Calculated properties

| crystal | space group | functional | magnetic moment [μB/atom] |
|---|---|---|---|
| Co8 Hf1 Sc3 | R3m, #160 | r2SCAN | 0.68 |